DFT results

ZrTaSe₄ [P3̄m1, no. 164], sulfur incorporated on the selenium sublattice (S_Se) (next to 3 Ta), 1 in every 16 substituted
functional: r²SCAN+D3(BJ)
DOS near EF (about ±0.4 eV): 0.355 states/eV per atom

LaHfNbN₃ [P2₁/m, no. 11]
functional: HSE03
DOS near EF (about ±0.4 eV): 0.269 states/eV per atom

ordered Sr₀.₂₅Ca₀.₇₅Zn₂ [Cm, no. 8]
functional: GGA-PBEsol
DOS near EF (about ±0.4 eV): 0.539 states/eV per atom

Sc₂FeRh₅B₂ [P4/mbm, no. 127], copper incorporated on the rhodium sublattice (Cu_Rh) (14-fold site), 1 in every 20 substituted
functional: GGA-PBEsol
DOS near EF (about ±0.4 eV): 0.481 states/eV per atom
spin polarisation of the electronic states near the Fermi level: -23.19 %
net spin magnetic moment per cell: 15.86 Bohr magnetons
largest single-site spin moment (m_max): 3.170 Bohr magnetons

Ti4N2AsSb [P-6m2], Si substituting for As, 1 in 4
functional: LAK
DOS near EF (about ±0.4 eV): 0.518 states/eV per atom

BaScIrO₆ [P312, no. 149]
functional: HLE17
DOS near EF (about ±0.4 eV): 0.432 states/eV per atom
spin polarisation of the electronic states near the Fermi level: 82.19 %
largest single-site spin moment (m_max): 1.011 Bohr magnetons

AgNiPtO₄ [Imma, no. 74]
functional: GGA-PBEsol
DOS near EF (about ±0.4 eV): 0.236 states/eV per atom
spin polarisation of the electronic states near the Fermi level: 61.68 %
largest single-site spin moment (m_max): 0.757 Bohr magnetons

MnAsSeS₃ [P1̄, no. 2]
functional: r²SCAN+rVV10
DOS near EF (about ±0.4 eV): 0.214 states/eV per atom
spin polarisation of the electronic states near the Fermi level: 7.34 %
largest single-site spin moment (m_max): 2.934 Bohr magnetons
enthalpy of mixing ΔH_mix from the C2/m end members MnAsSe₄ and MnAsS₄: 8.425 meV/atom